We ran r2SCAN+rVV10 on the etch step (*Si)3Si(CH3) + HCl(g) → (*Si)3SiCl + CH4(g) (HCl replacing CH3) on CH₃-passivated Si(111) with one CH₃ per outermost Si atom (1.15 nm² slab model) and found that its interatomic distance between the newly bonded Si and Cl atoms in the product is 2.13 Å.
We ran r2SCAN+rVV10 on the etch step (*N)2SiF2 + Cl(g) → (*N)SiClF2 + *N• (Cl• breaking the Si-N back bond, from the Si side; once the site has reacted with 1 HF) on amorphous Si3N4 with 4.3 F and 4.3 NH per nm² (at a site where one Si atom starts bonded to F at 1.58, F at 1.58, N at 1.73, N at 1.74 Å, 1.16 nm² cell) (remark: its edge-sharing tetrahedra may be unusually reactive; one patch of a glass that a learned potential made; one site of one small amorphous model; the product is barely a minimum; the surface is metastable, as it has a lower form) and found that its new silicon–chlorine bond length in the product is 2.04 Å.
We ran r2SCAN+rVV10 on the etch step (*NH)(*O)2SiF + HCl(g) → (*NH)(*O)SiClF + *OH (HCl breaking the Si-O back bond; NH in place of one of the site's O neighbours) on (101) surface of α-cristobalite SiO₂ with a single-silanol density of 4.9 nm⁻² (1.63 nm² slab model) and found that its interatomic distance between the newly bonded Si and Cl atoms in the product is 2.06 Å and its interatomic distance between the newly bonded O and H atoms in the product is 0.98 Å.